Simulation summary

a mean-field microkinetic model on rev-vdW-DF2 (worse than guessing on published processes) predicts that Ru grown on Ru(0001) by thermal ALD from alternating Ru(C6H6)(chd) and O3 pulses (doses: 10 Pa for 2 s then 100 Pa for 10 s, with 5 s purges, chd: 1,3-cyclohexadiene) (remark: this model missed its lab check; depends on steps whose barriers are unknown; the model has no sink for the precursor's carbon, so any that stays limits growth; rests on which adsorbates are assumed to crowd each other; the precursor may go on decomposing, so the real window may end far lower; the film may be impure) has a lowest temperature of the ALD window (scanned from 50 to 400 °C) of 300 °C.

a mean-field microkinetic model on optB88-vdW//rev-vdW-DF2 (worse than guessing on published processes) gives the Mo(N(CH3)2)4/purge/O2/purge sequence for thermal ALD of Mo on Mo(321) (doses: 10 Pa for 2 s then 100 Pa for 10 s, with 5 s purges) (remark: this model missed its lab check; every site acts as a step edge in the model; the model has no sink for the precursor's carbon, so any that stays limits growth; saturation is unsure, as dense layers rebuild the surface) a lowest temperature of the ALD window (scanned from 50 to 400 °C) of 375 °C.